First-principles data

Cu4Ag3 [C2/m] by r2SCAN meta-GGA → smallest copper–copper separation d_min 2.46 Å, minimum copper–silver bond distance d_min 2.69 Å
C14H15BrN2O [P-1, triclinic] by r2SCAN+rVV10 → minimum carbon–hydrogen bond distance d_min 1.08 Å, minimum carbon–oxygen bond distance d_min 1.24 Å, minimum carbon–nitrogen bond distance d_min 1.35 Å, smallest carbon–carbon separation d_min 1.38 Å, minimum carbon–bromine bond distance d_min 1.86 Å
Na2CuSnBr6 [R3, rhombohedral] by r2SCAN+rVV10 → minimum copper–bromine bond distance d_min 2.59 Å, minimum tin–bromine bond distance d_min 2.80 Å, minimum sodium–bromine bond distance d_min 2.90 Å
C8H6Br2N2S [Pca2_1, orthorhombic] by r2SCAN+rVV10 → minimum carbon–hydrogen bond distance d_min 1.08 Å, minimum carbon–nitrogen bond distance d_min 1.31 Å, minimum carbon–sulfur bond distance d_min 1.70 Å, minimum carbon–bromine bond distance d_min 1.98 Å